{"compound": "trigonal Bi₇Te", "space_group": "P3̄m1, #164", "method": "r2SCAN+rVV10", "formation energy from the elements [eV/atom]": -0.06}
{"compound": "tetragonal BN", "space_group": "P4₂/mmc, #131", "method": "r2SCAN", "formation energy from the elements [eV/atom]": 0.07, "experiment": "BN (hexagonal, P63/mmc): formation enthalpy -1.318 eV/atom (298 K)"}